With r2SCAN, for the best-conducting or the mean polarisation, we obtain for LiGe<sub>2</sub> in Cmcm, #63 an energy of the lowest plasmon for the best-conducting or the mean polarisation of 16.07 eV.
With r2SCAN, we obtain for Li2MgGa3 in R-3m a states at Fermi level of 0.22 per eV per atom.
With a learned potential, at 300 K with vibrations, on a structure that the potential relaxed and DFT didn't, we obtain for MnLuC<sub>2</sub> in P6<sub>3</sub>/mmc, #194 a volume at 300 K with vibrations by a learned potential of 11.65 Å³ per atom.
Calculations on TiZnK<sub>2</sub>Se<sub>4</sub> in P2<sub>1</sub>, #4 with r2SCAN+rVV10 yield a volume of 29.3 Å³/atom.
With r2SCAN, we obtain for ZnGa<sub>4</sub>O<sub>12</sub>P<sub>2</sub> in I-4, #82 a formation energy of -2.13 eV/atom.
Calculations on orthorhombic dicalcium silicide with HSE06 with spin-orbit coupling yield an excess of the least direct gap over the band gap by HSE06 with spin-orbit coupling of 0.00 eV and a narrowing of HSE06's band gap by spin-orbit coupling of 0.00 eV.
Calculations on iodine monobromide in Cmcm, #63 with HSE06 yield a calculated band gap of 2.08 eV.
Calculations on SrMn2N2 in I4/mmm with HSE06 yield a calculated least direct gap of 1.61 eV.
Calculations on Ba2InNbO6 in Fm-3m with r2SCAN (remark: without LO-TO splitting) yield a highest zone-center phonon of 797 cm-1.
With r2SCAN, we obtain for Cd<sub>5</sub>PtTh<sub>3</sub> in P-62m, #189 a calculated band gap of 0.00 eV.
With the Bethe-Salpeter equation (on r2SCAN's bands), we obtain for Na<sub>2</sub>KBN<sub>2</sub> in I4/mmm, #139 a binding energy of the lowest singlet exciton by the Bethe-Salpeter equation of 0.838 eV, a height of the first bright exciton above the lowest singlet of 635 meV, a separation of the lowest singlet from the first that isn't dark of 635 meV and a height of the lowest singlet exciton above the lowest triplet of 178.0 meV.
Calculations on ThLi<sub>4</sub>Ge<sub>2</sub> in R-3m, #166 (temperature: 300, doping: 20) with scattering in proportion to the density of states in r2SCAN with spin-orbit coupling yield a Seebeck coefficient with 10²⁰ electrons per cm³ at 300 K, with scattering in proportion to the density of states of -9 μV/K and a Seebeck coefficient with 10²⁰ holes per cm³ at 300 K, with scattering in proportion to the density of states of -9 μV/K.
Calculations on Mg3TiN3F in R3m (temperature: 300) with r2SCAN yield a lattice thermal conductivity in its best direction at 300 K by the Boltzmann equation in r2SCAN of 10.39 W/(m K), a lattice thermal conductivity in its worst direction at 300 K by the Boltzmann equation in r2SCAN of 9.46 W/(m K), a ratio of the best direction's lattice thermal conductivity to the worst's at 300 K by the Boltzmann equation in r2SCAN of 1.10, a mean lattice thermal conductivity with one isotope of each element at 300 K by the Boltzmann equation in r2SCAN of 9.94 W/(m K), a mean width of the phonons, as a share of their frequency, in r2SCAN at 300 K of 2.2 % and a share of the lattice thermal conductivity that is tunnelling between modes at 300 K by the Boltzmann equation in r2SCAN of 6 %.
Calculations on potassium bicarbonate in P1, #1 with r2SCAN yield an electronic permittivity of 2.14, a lowest optical vibration at Γ of 81 cm⁻¹, a highest vibration at Γ, with the longitudinal shift of 3379 cm⁻¹ and a mean frequency of the polar vibrations of 128 cm⁻¹.
Calculations on In<sub>2</sub>Ca<sub>4</sub>N in Cmmm, #65 with isotropic Eliashberg theory in PBEsol yield a superconducting temperature by isotropic Eliashberg theory of 0.0 K.
Calculations on Nb<sub>9</sub>O<sub>25</sub>P in C2, #5 with HSE06 yield a calculated band gap of 3.72 eV.
Calculations on InHg<sub>2</sub>AgTe<sub>4</sub> in I-42m, #121 with HSE06 yield a calculated band gap of 0.48 eV.
Calculations on Sn<sub>2</sub>BaRaO<sub>6</sub> in Fm-3m, #225 with r2SCAN yield a calculated band gap of 1.33 eV.
Calculations on chalcopyrite ZnGeAs2 in I-42d (start: r²SCAN) with GW (G0W0@r2SCAN) yield a calculated band gap of 1.12 eV. In the lab, it shows a band gap of 1.15 eV (chalcopyrite, at Γ).
Calculations on Ti<sub>12</sub>Hg<sub>7</sub>Sr<sub>5</sub>O<sub>36</sub> in Immm, #71 with r2SCAN with independent particles and HSE06's gap, where absorption reaches 1 per μm yield a photon energy at which absorption reaches 1 per μm of 3.21 eV.
With r2SCAN+rVV10, we obtain for Ba4N2BrF in R-3m a magnetic moment of 0.00 μB/atom.
With r2SCAN with independent particles and HSE06's gap, at 589 nm, we obtain for CdSiSe<sub>2</sub>S in C2/m, #12 a birefringence at 589 nm, if that lies below the direct gap of 0.108 and a refractive index at 589 nm, if that lies below the direct gap of 2.46.
With G0W0@r2SCAN (with r2SCAN's spin-orbit coupling added), we obtain for Pb<sub>2</sub>OsH<sub>6</sub> in Fm-3m, #225 a calculated least direct gap by G0W0 with spin-orbit coupling of 2.20 eV and a calculated excess of the least direct gap over the band gap by G0W0 with spin-orbit coupling of 0.50 eV.
Calculations on BiLa<sub>3</sub>O<sub>4</sub>Br<sub>4</sub> in Pmm2, #25 with HSE06 yield a calculated band gap of 4.51 eV.
With HSE06, we obtain for HfInS<sub>4</sub>Cl in Pmmn, #59 a calculated least direct gap of 2.01 eV.
Calculations on GaNiSc<sub>2</sub> in Fm-3m, #225 with r2SCAN yield a largest atomic moment of 0.52 μB, a magnetisation of 0.00 T, a size of the spin polarisation at Fermi level of 0.0 % and a lead of parallel spins over the best other order of -11 meV per magnetic atom.
Calculations on SnSO4 in Pnma with r2SCAN+rVV10 yield a magnetic moment of 0.00 μB/atom.
With r2SCAN, we obtain for Al<sub>2</sub>RuRe<sub>4</sub> in I4/mmm, #139 a volume of 14.2 Å³/atom.
With isotropic Eliashberg theory in PBEsol, we obtain for Be<sub>2</sub>LaSi<sub>2</sub> in I4/mmm, #139 a superconducting temperature by isotropic Eliashberg theory of 3.5 K.
Calculations on CaCs<sub>2</sub>SiTe<sub>4</sub> in Fddd, #70 with r2SCAN+rVV10 yield a density of 4.05 g/cm³ and a cohesive energy of 3.38 eV/atom.
Calculations on sulvanite-type copper vanadium telluride in P-43m, #215 with HSE06 yield a calculated least direct gap of 1.35 eV.
With r2SCAN+rVV10, we obtain for sulvanite VCu<sub>3</sub>S<sub>4</sub> in P-43m, #215 a calculated Kane energy of the transition across the least direct gap of 0.00 eV.